## Ga3NO3 [R-3m]
HSE06 hybrid DFT results
computed least direct gap: 3.39 eV
computed band gap with spin-orbit coupling: 3.39 eV